Simulation summary

According to r²SCAN, rock-salt ZrC (under biaxial strain of -1.5% in the (110) plane) has a density of 6.704 g/cm³, a mean distance to the nearest neighbour of 2.320 Å, a shortest distance from C to its first shell of neighbours of 2.320 Å, a longest distance from C to its first shell of neighbours of 2.348 Å and a strain normal to the (110) plane of 0.798 %. Experiment gives unstrained ZrC (cubic, Fm-3m) a density of 6.56 g/cm³ (theoretical).

At the LDA level, anti-rutile Ti2N (under biaxial strain of -2% in the (110) plane) shows a calculated band gap of 0.0 eV.